First-principles data

With LDA, we obtain for rhombohedral Fe4PbSi3 (R3) (in the Fe4GeSi3 lattice) an electronic density of states near the Fermi level (within about 0.2 eV) of 0.958 states/eV per atom. With PBEsol, we obtain for orthorhombic CuAlSSe (Pmm2) an isotropic aggregate VS of 2.707 km s⁻¹ and a Debye temperature derived from elastic moduli of 335.2 K. Calculations on orthorhombic ordered Cd0.5Mg0.25Zn0.25S0.5Se0.5 (Fmm2) with PBE yield a longest center-to-vertex distance in the Se coordination polyhedron of 2.657 angstrom. Calculations on tetragonal ordered BeSe0.25Te0.75 (P-4m2) with rSCAN (remark: doubtful: it includes the strain energy of another functional's geometry) yield a heat of formation of -0.57 eV per atom. Calculations on tetragonal Li2ZrWO6 (P4/m) with MACE-MPA-0 (machine-learned potential) (remark: without LO-TO splitting) yield a highest-frequency Γ mode without LO–TO splitting of 849 cm-1. Calculations on TaWAl10 (P312) (+2.4% uniaxial strain along [11-20], other dimensions held) with PBE yield a strain energy of 5.809 meV per atom and a uniaxial stress (tension positive) of 4.780 GPa. Calculations on orthorhombic Ba2BiTaO6 (Pmm2) with vdW-DF-C09 (remark: doubtful) yield an orientationally averaged effective hole mass (harmonic average) of 1.032 mₑ. Calculations on monoclinic ordered CdS0.25Se0.5Te0.25 (Pm) with PET-MAD-S 1.6 (machine-learned potential) yield an atomic volume of 29.4 Å³/atom. Calculations on tetragonal ordered BaZr0.5Ti0.5O3 (P4/mmm) (P4/mmm starting geometry) with PBE yield a heat of formation of -3.18 eV per atom. Calculations on aluminum (Al) with LDA yield an electronic density of states near the Fermi level (within about 0.2 eV) of 0.390 states/eV per atom, an average vF of 15.12 10⁵ m/s, a GH of 36.88 GPa, a Hill Young's modulus EH of 96.12 GPa, a Hill-averaged Poisson ratio of 0.303 and a polycrystalline longitudinal elastic wave velocity vl of 6.801 km s⁻¹. Measurements on it find a shear modulus of 26.5 GPa (298 K), a Young's modulus of 70 GPa (bulk), a Poisson's ratio of 0.34 (pure, soft) and a longitudinal speed of sound of 6.35 km/s (commercial-purity 2S-O). Calculations on tetragonal IrGa3 (P4_2/mnm) with PBE yield an atomic volume of 18.3 Å³/atom. With PBE, we obtain for trigonal ordered In0.5Ga0.5N (P3m1) ((0001)-plane biaxial strain: +2%, cell clamped out of plane) a strain energy of 10.40 meV per atom and an average in-plane normal stress (+ tensile, − compressive) of 5.909 GPa.